Simulation summary

C$_{4}$H$_{6}$AuClN$_{2}$ (P$\bar{1}$) / r2SCAN+rVV10 / nearest neighbours (C–H): 1.08 Å / nearest neighbours (C–N): 1.33 Å / nearest neighbours (Au–N): 2.00 Å / nearest neighbours (Au–Cl): 2.28 Å
VLaSe$_{4}$ (P$\bar{1}$) / r2SCAN+rVV10 / field gradient Vzz (La): 6.48 ×10²¹ V/m² / field gradient's asymmetry (La): 0.18 / quadrupole coupling size (La): 32.3 MHz / highest NQR line (La): 6.89 MHz / field gradient Vzz (V): -2.48 ×10²¹ V/m² / field gradient's asymmetry (V): 0.45
PtBaF$_{6}$ (R$\bar{3}$m) / r2SCAN meta-GGA / electron effective mass: 2.60 electron masses
Cs$_{3}$SbS$_{4}$ (Pnma) / r2SCAN+rVV10 / elastic constant (C11): 28.7 GPa / elastic constant (C12): 14.0 GPa / elastic constant (C13): 10.5 GPa / elastic constant (C22): 25.4 GPa / elastic constant (C23): 12.0 GPa / elastic constant (C33): 28.5 GPa
Sc$_{4}$NTe$_{3}$ (Cmmm) / r2SCAN meta-GGA / elastic constant (C11): 136 GPa / elastic constant (C12): 70.3 GPa / elastic constant (C13): 57.4 GPa / elastic constant (C22): 106 GPa / elastic constant (C23): 35.7 GPa / elastic constant (C33): 146 GPa
TlLiFr$_{2}$F$_{6}$ (Fm$\bar{3}$m) / r2SCAN shifted to the HSE06 gap+SOC / onset of direct absorption at 10 per μm: 5.61 eV / direct absorption at 589 nm: 0.00 per μm / efficiency of an ideal solar cell 0.5 μm thick by direct absorption: 0.0 %
K2ZnCl2F2 (I4/mmm, No. 139) / r2SCAN meta-GGA / field gradient Vzz (F): 9.02 ×10²¹ V/m² / field gradient's asymmetry (F): 0.21
Bi$_{2}$InZr$_{4}$ (I$\bar{4}$2d) / r2SCAN meta-GGA / volume: 24.1 Å³ per atom
Sc$_{4}$AsS$_{2}$ (Cmcm) / r2SCAN meta-GGA / quadrupole coupling size (S): 2.11 MHz / highest NQR line (S): 1.08 MHz
NbTaHf$_{2}$C$_{4}$ (P2/m) / r2SCAN meta-GGA / plasma frequency: 5.98 eV / rms Fermi velocity: 7.50 ×10⁵ m/s / resistivity times mean free path: 10.6 ×10⁻¹⁶ Ω m² / lowest plasma frequency: 5.87 eV / highest plasma frequency: 6.13 eV / resistivity times mean free path along best axis: 10.1 ×10⁻¹⁶ Ω m²
C$_{18}$H$_{12}$CoN$_{2}$S$_{2}$ (P2$_{1}$/c) / r2SCAN+rVV10 / quadrupole coupling size (Co): 160 MHz / highest NQR line (Co): 33.0 MHz / field gradient Vzz (S): 17.9 ×10²¹ V/m² / field gradient's asymmetry (S): 0.43 / quadrupole coupling size (S): 30.0 MHz / highest NQR line (S): 15.5 MHz
Sc$_{5}$Te$_{3}$ (P6$_{3}$/mcm) / r2SCAN meta-GGA / mean Bader charge (Sc): 1.17 e / mean Bader charge (Te): -1.94 e